{"formula": "orthorhombic Cs₂AuAs", "sg": "Cmcm", "case": "(001) biaxial strain, ε = -0.75%", "xc": "HSE06", "calculated minimum direct band gap [eV]": 1.615}